amorphous In-Ga-Zn oxide (In:Ga:Zn = 2:1:1), Ga atom (bonded to 4 O; 3.90 Å from the defect) at interstitial H (charge -1; as H on metal; nearest metals Zn at 1.6 Å, Zn at 1.7 Å, In at 2.6 Å, Ga at 2.9 Å and Zn at 3.2 Å)
functional: r2SCAN meta-GGA
remark: not checked against measurements; a learned potential made the glass; usually not the lowest form at this charge; includes a lasting rearrangement of the glass; without the cell's charged background, about 0.2 eV higher per unit of positive charge; with the core hole its sign may differ
Ga 1s binding energy shift in the initial-state approximation, relative to the Ga mean in the pristine film: -0.48 eV
initial-state Ga 1s core-level binding energy shift relative to the same atom in the defect-free structure: -0.24 eV

Mo_3 adsorbed on Si(100)-(2×1) with every dimer terminated as OH–Si–Si–H and all OH ends on the same side of the row, lowest form found, including any reaction with the surface
functional: DFT (PBEsol)
remark: the same calculation in r2SCAN+rVV10 missed its lab check; an atom lies within the surface; includes the cost of raising sunken adatoms to the surface; it reacts with the surface, and a lower structure may well be missing
E_b = [n E_adatom/slab − E_cluster/slab − (n − 1) E_slab]/n: 1.00 eV

amorphous InZnO_x (In/Zn = 2/1), In atom (bonded to 6 O; 3.69 Å from the defect) at an O vacancy (charge 0; the missing O was bonded to 3 In; nearest metals In at 1.4 Å, In at 2.1 Å, In at 2.4 Å, In at 3.3 Å and In at 3.3 Å)
functional: r2SCAN meta-GGA
remark: such values missed their lab check, which had only other elements; a learned potential made the glass
¹¹⁵In C_Q: -159 MHz
asymmetry η_Q of the quadrupole coupling tensor: 0.46

bare Mo(110) slab, reaction [C2H5O]* + Mo(CO)6 → [C2H5O]Mo(CO)5* + CO at a full inhibitor layer of ethanol (bound by EtOH → C2H5O* + ½ H2; 5.9 per nm²), 1.54 nm² cell
functional: rev-vdW-DF2//r²SCAN+rVV10
remark: not checked against measurements; the separated products may be too high
ΔE_r for non-interacting reactants going to non-interacting products: -0.51 eV

wurtzite-type AlN with scandium substituted on 25% of the cation sites, (0001) film at -2% biaxial strain, one quasi-random Al36Sc12N48 cell
functional: DFT (PBEsol)
remark: the same calculation in r2SCAN+rVV10 missed its lab check
ordinary component of the high-frequency dielectric tensor, E ⊥ c: 5.18
ε_zz^∞ (z ∥ c): 5.43

magnesium- and silicon-codoped wurtzite Al0.75Sc0.25N, with 8.33% and 8.33% of cation sites occupied, respectively, stress-free, one quasi-random Al28Sc12Si4Mg4N48 cell
functional: r2SCAN meta-GGA
static dielectric constant perpendicular to c at fixed strain: 9.28
ε_zz (static, z ∥ c) at constant strain: 12.63

the reaction CH3CHCH2* → CH3CHCH* + H* on Co/Si-terminated CoSi(100)
functional: harmonic transition-state theory on optB88-vdW//rev-vdW-DF2
remark: the same calculation in rev-vdW-DF2 missed its lab check on barriers
log10 of the forward rate coefficient in s⁻¹ at 200 °C: 2.4
log10 of the forward rate coefficient in s⁻¹ at 300 °C: 4.2
log10 of the forward rate coefficient in s⁻¹ at 400 °C: 5.4
log10 of the reverse rate constant in s⁻¹ at 300 °C, per site at unit coverages: 4.6
log10 of the reactive uptake coefficient per gas-surface collision at T = 300 °C: -2.4

Mo2C in Pbcn, W migration by the vacancy mechanism, on Mo's site, paired with a vacancy of Mo, axes a < c < b, rich limits set by the pure elements or spontaneous vacancies, ignoring other compounds
functional: PBEsol on r²SCAN geometries
remark: the same calculation in r2SCAN missed its lab check; diffusion in real samples may be far faster
Q with thermal equilibrium vacancies (Mo-rich limit): 5.70 eV
Q with thermal equilibrium vacancies (C-rich limit): 5.40 eV

the aqueous equilibrium [Ba(H2O)9]²⁺ + C3H2O4²⁻ ⇌ [Ba(C3H2O4)(H2O)6] + 3 H2O, ligand, in any protonation state: malonate
functional: PBE0-D3(BJ)/SMD//B3LYP-D4 with no outer waters
remark: the same calculation in ωB97M-V/SMD missed its lab check; the method's mean absolute error on like measurements is 8.8 log units
binding constant expressed as log10 K at 25 °C: 7.5

non-crystalline HfO2 with 6.7 surface OH groups per square nanometer, reaction O-[C3H9Si]* + Hf(NMe2)4 → O-Hf(NMe2)3* + [C3H9Si]NMe2 (Hf(NMe2)4 = tetrakis(dimethylamido)hafnium) at a full inhibitor layer of methoxytrimethylsilane (bound by SiMe3(OMe) + H* → SiC3H9* + CH4O; 2.5 per nm²), less one molecule per cell,, 1.19 nm² cell
functional: ωB97M-V//r²SCAN+rVV10
remark: not checked against measurements; one patch of a glass that a learned potential made
transition-state energy relative to the separated reactants: 0.11 eV
activation energy E_a referenced to the adsorbed state: 1.24 eV
reaction energy with the products still adsorbed, referenced to the separated reactants: -0.96 eV
ΔE_r for non-interacting reactants going to non-interacting products: -0.71 eV

gas-phase reaction Ti(C5Me5)(OMe)3 + H2 → TiH(OMe)3 + C5Me5H
functional: r²SCAN-D4//PBE0-D3(BJ)
remark: not checked against measurements
enthalpy of activation at 298 K (one step, relative to separated reactants): 206.3 kJ mol⁻¹

rock-salt MgO with 2 Be for Mg in 16 formula units, one quasi-random cell, (001) film at 0% biaxial strain, space group Cm, pseudocubic axes a ≤ b, single domain at 0 K and fixed strain
functional: DFT (PBEsol)
remark: the same calculation in r2SCAN+rVV10 missed its lab check; r2SCAN+rVV10 misses the rise in permittivity seen in real (Be,Mg)O films
mean static relative permittivity: 10.3
static k value in the film thickness direction: 10.1
total (electronic + ionic) dielectric constant along a: 10.1
zero-frequency dielectric constant for E ∥ b: 10.9
static permittivity parallel to the c axis: 10.1

Ga1 N1, Zn replacing Ga, charge 0, spin 1/2, about Cs symmetry, nucleus: N with 3 Ga at 1.94 to 1.95 Å and 1 Zn at 2.15 Å, with the most spin
functional: r²SCAN on HSE06 geometries
e²Qq/h (¹⁴N): 1.23 MHz
local spin population from Voronoi analysis: 0.267 electrons

ZrCl in R-3m
functional: optB88-vdW//rev-vdW-DF2
remark: not checked against measurements; its phonons are doubtful
Gibbs free energy of formation at 200 °C from solid Zr and Cl2 gas at 1 bar (harmonic approximation): -1.263 eV per atom
Gibbs free energy of formation at 300 °C from solid Zr and Cl2 gas at 1 bar (harmonic approximation): -1.219 eV per atom
Gibbs free energy of formation at 400 °C from solid Zr and Cl2 gas at 1 bar (harmonic approximation): -1.174 eV per atom

As1 Ga1, Sb replacing Ga, charge +1, 1 unpaired electron, no free-carrier scattering, 1e20 defects/cm³
functional: HSE06 (partly with r²SCAN force constants) + T-matrix and Boltzmann transport
remark: the same calculation in r2SCAN missed its lab check on dopants that give free carriers; the defect's scattering is probably a little low; leaves out scattering by the defect's spin or reorientation; from a small supercell, whose images affect the defect strongly
⟨τ_ph-def⁻¹⟩ at 0.5 THz: 0.26 ns⁻¹
⟨τ_ph-def⁻¹⟩ at 1 THz: 9.3 ns⁻¹
⟨τ_ph-def⁻¹⟩ at 1.5 THz: 250 ns⁻¹
⟨τ_ph-def⁻¹⟩ at 2 THz: 84 ns⁻¹
⟨τ_ph-def⁻¹⟩ at 3 THz: 42 ns⁻¹
⟨τ_ph-def⁻¹⟩ at 4 THz: 10 ns⁻¹

amorphous InGaZnO4 with 6.9 OH per nm², N atom (bonded to 2 C and Si, and to Ga of the surface) of intact adsorbed SiH(NMe2)3, coverage 0.86 per nm²
functional: r²SCAN ΔSCF on r²SCAN+rVV10 geometries
remark: not checked against measurements; one small patch, and a learned potential made the glass; the surface is metastable, as it has a lower form; at best metastable, as a reacted form is lower
chemical shift ΔE_b of the N 1s core level relative to N with 2 C and one Si as bonded neighbours in an isolated HSi(NMe2)3 molecule: 0.37 eV
initial-state contribution to the N 1s core-level shift relative to N bonded to 2 C and Si in gas-phase SiH(NMe2)3: 1.68 eV
final-state (screening) part of the N 1s shift (relative to N bonded to 2 C and Si in gaseous SiH(NMe2)3): -1.31 eV

methyl-functionalized amorphous SiO2 (model of SiOCH) with 2.8 Si-CH3/nm² and 1.4 OH/nm², reaction PhSH → SPh* + H* (by S-H scission, opening one of the surface's Si-O bonds; PhSH = benzenethiol), 1.45 nm² cell
functional: HSE06-D3(BJ)//r²SCAN+rVV10
remark: r2SCAN+rVV10 missed its lab check on barriers; one patch of a glass that a learned potential made; the saddle may be that of another motion; the slab may have a lower form
activation energy E_a referenced to the adsorbed state: 2.25 eV
transition-state energy relative to the separated reactants: 1.28 eV

amorphous In-Ga-Zn oxide (In:Ga:Zn = 3:1:2), O atom (bonded to 1 In and 3 Zn; to 1 In and 4 Zn without the defect; 2.72 Å from the defect) at an O vacancy holding two H (charge 0; as two H on metals; the missing O was bonded to 2 In, 1 Ga and 1 Zn; nearest metals In at 2.1 Å, In at 2.1 Å, Ga at 2.3 Å, Zn at 2.8 Å and Ga at 3.3 Å)
functional: HSE06 on r²SCAN geometries
remark: such values missed their lab check; a learned potential made the glass; includes a lasting rearrangement of the glass; the sign means little, as η is near 1
NQCC C_Q for ¹⁷O: -2.58 MHz

gas-phase dissociative ionization e⁻ + InH2(SiMe3) → InH2⁺ + SiMe3 + 2 e⁻
functional: PBE0-D3(BJ)//ωB97X-D3(BJ)
remark: not checked against measurements
thermochemical threshold at 0 K: 9.29 eV

Si2 V1 in P6222, Pt replacing Si
functional: LAK + defect scattering theory
remark: not checked against measurements; only the initial slope, as a whole at.% may add far less
Δρ_0,avg/c in the dilute limit: 76.5 μΩ cm per at.%

dimerized Ge(100)-(2×1) slab with one Ge–OH and one Ge–H bond per dimer (all Ge–OH on the same side of the row), band of the rock of CH3 bonded to N (mixed with the antisymmetric deformation of CH3 bonded to N; the highest in wavenumber of 3 such; 3 modes per cell) at the reacting site after the step O-H* + Hf(NMe2)4 → O-Hf(NMe2)3* + HNMe2, 1.3 nm² cell
functional: DFT (PBEsol)
remark: not checked against measurements; the product may have lower forms
integrated IR absorption intensity per cell, polarised along the surface normal: 16 km/mol

aqueous cleavage of the In-O bond of In(OH)2(H2O)-OSn(OH)3 (a cluster model of an oxide of In, Ga, Zn or Sn, such as IGZO or ITO) by H3PO4, 3 further explicit waters, etchant at 1 mol/L, a path on which the metal first binds the new group
functional: ωB97M-V/SMD//B3LYP-D4
remark: this method missed its lab check; the metal has fewer neighbors than in many solids, so may react far more easily than its film; the metal may hold too few waters; ωB97M-V's barriers on metals are below measured ones; forms with a further bridge, which can be much lower, were left out
gas-phase electronic contribution to the activation free energy at 25 °C: -151.0 kJ mol⁻¹
implicit solvation contribution to the free energy barrier at 25 °C: 190.8 kJ mol⁻¹
ΔZPE‡ at 25 °C: 0.3 kJ mol⁻¹
thermal enthalpy term ΔH‡_therm of the Gibbs energy of activation at 25 °C: -3.4 kJ mol⁻¹
entropic barrier −TΔS‡ at 25 °C: 6.2 kJ mol⁻¹

gaseous BH2F, 10 Pa in 100 Pa of N2
functional: unimolecular rate theory on CCSD(T)//PBE0-D3(BJ)
remark: the same calculation in ωB97M-V missed its lab check on main-group rates
log10 of the total unimolecular decomposition rate constant in s⁻¹ at 100 °C, one-step channels: -43.9
log10 of the total unimolecular decomposition rate constant in s⁻¹ at 200 °C, one-step channels: -32.2
log10 of the total unimolecular decomposition rate constant in s⁻¹ at 300 °C, one-step channels: -24.7
log10 of the total unimolecular decomposition rate constant in s⁻¹ at 400 °C, one-step channels: -19.4

amorphous InZnO_x (In/Zn = 1/1), Zn atom (bonded to 4 O; 2.55 Å from the defect) at interstitial H (charge -1; as H on metal; nearest metals Zn at 1.7 Å, In at 1.9 Å, Zn at 2.5 Å, Zn at 3.2 Å and In at 3.3 Å)
functional: HSE06 on r²SCAN geometries
remark: such values missed their lab check; a learned potential made the glass; usually not the lowest form at this charge
C_Q (e²qQ/h) of ⁶⁷Zn: -17.9 MHz